DFT results

Crystal & Symmetry & System & Method & Result \\
\hline
Ga4SbAsP2 & Pc & - & r2SCAN+rVV10 & ΔEf -0.38 eV atom⁻¹ \\
YIn₂B₃O₉ & C2/c & - & HSE06 & mean atomic volume 10.9 Å^3/atom \\
MoNbTe₃I & C2/m & - & r2SCAN+rVV10 & ΔEf -0.45 eV atom⁻¹ \\
CuTi₄₇Hf₁₅Si & Pm & - & r²SCAN & crystal density 7.11 g/cm³; E_coh per atom 5.05 eV atom⁻¹; N(EF) 0.876 per eV per atom \\
BiAsO4 & P21/m & - & r²SCAN & ε_elec from r2SCAN 4.18 \\
TaGe2 & I4/mmm & - & r²SCAN & K0 162 GPa \\
NiFeB & Fmmm & (311) facet & RPBE & H adsorption energy (RPBE) -0.42 eV; OH adsorption energy using the revised PBE functional of Hammer, Hansen and Nørskov -0.29 eV; energy of adsorption of H minus that of OH using the Hammer–Hansen–Nørskov revised PBE (RPBE) functional -0.13 eV \\
Y5Ir2O12 & C2/m & - & r²SCAN & largest atomic magnetic moment 0.62 μ_B; Js 0.00 T; min(E_non-FM) − EFM -3 meV per magnetic atom \\